We ran transition-state theory on optB88-vdW//r²SCAN+rVV10 on the reaction [C4H10O3P]* + Mo(CO)6 → [C4H10O3P]Mo(CO)5* + CO at a full inhibitor layer of butylphosphonic acid (bound by BuPO3H2 → PC4H10O3* + ½ H2; 5.9 per nm²) on bare Mo(110) (1.54 nm² cell, gas at 10 Pa) (remark: not checked against measurements; from a constrained structure, not a true saddle; with estimated vibrations) and found that its log10 of the reactive sticking coefficient at 250 °C is -61.4.